crystal  space group  theory  remark  change of the gap with temperature near 300 K at a fixed lattice [meV/K]  electronic permittivity in PBEsol  static permittivity in PBEsol  mean energy of the polar phonons in PBEsol [meV]
Nd3AsSe3  R3c, rhombohedral  DFT (PBEsol)  4f levels left out  -0.209  13.70  26.9  22